First-principles data

unsupported 6-cation-layer (001) slab cleaved from ferroelectric o-Hf0.5Zr0.5O2 (Pca21), polar axis c, Hf and Zr in alternate planes, with 1 × (3 O replaced by 2 N) on each face per 26 Å² cell, faces named by its polarization as cut / HSE06 on r2SCAN+rVV10 geometries (remark: not checked against measurements; the film left that phase as it relaxed, and what it became depends on the search; the k-mesh can miss a band edge) / ionisation energy (polarization's negative face): 5.95 eV / electron affinity (polarization's positive face): 3.78 eV / electron affinity (polarization's negative face): 2.26 eV / calculated band gap (counting any surface states): 3.69 eV
a free-standing (101) film of 8 cation layers cut from non-polar orthorhombic (Pbcn) HfO2, indexed on a 4.9 × 5.7 × 5.2 Å cell, with 2 H2O taken up on each face per 41 Å² cell / one-shot HSE06 on r2SCAN+rVV10 orbitals and geometries (remark: this method missed its lab check; sensitive to the arrangement of H; the k-mesh can miss a band edge) / ionisation energy (from the bulk band edge, mean of both faces): 7.85 eV